Simulation summary

[DFT-r2SCAN] Rb3Sc(OH)6 (No. 167): avg. Bader vol. (Rb) = 25.7 Å³, avg. Bader vol. (Sc) = 8.5 Å³, avg. Bader vol. (O) = 17.8 Å³, avg. Bader vol. (H) = 3.5 Å³
[r2SCAN+rVV10] Cs4Ce3YS8 (No. 166): avg. Bader vol. (Cs) = 36.7 Å³, avg. Bader vol. (Ce) = 20.7 Å³, avg. Bader vol. (Y) = 15.1 Å³, avg. Bader vol. (S) = 33.6 Å³
[DFT-r2SCAN] Mg3Pt2Cu (No. 65): avg. Bader vol. (Mg) = 5.3 Å³, avg. Bader vol. (Pt) = 28.2 Å³, avg. Bader vol. (Cu) = 20.1 Å³
[r2SCAN+rVV10] RaGa2Se4 (No. 66): avg. Bader vol. (Ra) = 31.9 Å³, avg. Bader vol. (Ga) = 14.1 Å³, avg. Bader vol. (Se) = 36.3 Å³
[DFT-r2SCAN] Ti3GaH (No. 221): avg. Bader vol. (Ti) = 12.4 Å³, avg. Bader vol. (Ga) = 22.9 Å³, avg. Bader vol. (H) = 5.5 Å³
[DFT-r2SCAN] Ti2Pd8Ge (Immm): avg. Bader vol. (Ti) = 9.7 Å³, avg. Bader vol. (Pd) = 17.1 Å³, avg. Bader vol. (Ge) = 12.2 Å³
[DFT-r2SCAN] MgHfPd4Zn2 (No. 123): avg. Bader vol. (Mg) = 5.3 Å³, avg. Bader vol. (Hf) = 12.6 Å³, avg. Bader vol. (Pd) = 19.9 Å³, avg. Bader vol. (Zn) = 12.9 Å³
[DFT-r2SCAN] TiCuGeSi (No. 129): avg. Bader vol. (Ti) = 10.1 Å³, avg. Bader vol. (Cu) = 12.3 Å³, avg. Bader vol. (Ge) = 17.6 Å³, avg. Bader vol. (Si) = 16.7 Å³
[DFT-r2SCAN] Ni5AlSi (No. 123): avg. Bader vol. (Ni) = 12.9 Å³, avg. Bader vol. (Al) = 5.2 Å³, avg. Bader vol. (Si) = 10.4 Å³
[r2SCAN+rVV10] La6Os2PtBr3 (C2/m): avg. Bader vol. (La) = 24.3 Å³, avg. Bader vol. (Os) = 32.6 Å³, avg. Bader vol. (Pt) = 33.9 Å³, avg. Bader vol. (Br) = 36.2 Å³
[DFT-r2SCAN] Mg2Ta2Ir3 (No. 166): avg. Bader vol. (Mg) = 6.4 Å³, avg. Bader vol. (Ta) = 14.2 Å³, avg. Bader vol. (Ir) = 27.4 Å³
[DFT-r2SCAN] Hf4BCS2 (No. 10): avg. Bader vol. (Hf) = 12.6 Å³, avg. Bader vol. (B) = 15.7 Å³, avg. Bader vol. (C) = 14.8 Å³, avg. Bader vol. (S) = 21.2 Å³
[DFT-r2SCAN] TiMnB (No. 189): avg. Bader vol. (Ti) = 9.0 Å³, avg. Bader vol. (Mn) = 11.6 Å³, avg. Bader vol. (B) = 11.8 Å³
[r2SCAN+U] NaTl2UCl6 (No. 12): avg. Bader vol. (Na) = 9.1 Å³, avg. Bader vol. (Tl) = 34.8 Å³, avg. Bader vol. (U) = 21.5 Å³, avg. Bader vol. (Cl) = 34.4 Å³
[DFT-r2SCAN] KNa2CuF8 (No. 2): avg. Bader vol. (K) = 19.2 Å³, avg. Bader vol. (Na) = 8.0 Å³, avg. Bader vol. (Cu) = 6.3 Å³, avg. Bader vol. (F) = 14.4 Å³
[r2SCAN+rVV10] ordered YSBr0.5Cl0.5 (No. 25): avg. Bader vol. (Y) = 14.5 Å³, avg. Bader vol. (S) = 31.9 Å³, avg. Bader vol. (Br) = 39.3 Å³, avg. Bader vol. (Cl) = 33.5 Å³